{"formula": "O vacancy near the interfaces of HfO2 over SiO2 on Si(001)", "case": "2.3 Å into the a-SiO2 layer from interface 3, its second interface with HfO2, bonded to 2 Si", "xc": "HISS", "remark": "one site in one model; a metastable level in HSE06; includes a wider rearrangement of the stack; not converged with the cell's size; the same calculation in HSE06 missed its lab check", "(+2/+1) charge transition level above the Si VBM [eV]": 1.23}
{"formula": "O vacancy with added 2 H near the interface of SiO2 on Si(001) (model 3)", "case": "at a depth of 5.6 Å in amorphous SiO2 from interface 1", "xc": "HISS", "remark": "one site in one model; one charge is only metastable; the passivant doesn't stay bonded at the defect; includes a wider rearrangement of the stack; its rebonding leaves an atom further out short of a bond; the defect moves or rebonds away from this site; its depth differs with its charge; the same calculation in HSE06 missed its lab check", "(+3/+2) charge transition level above the Si VBM [eV]": -3.02}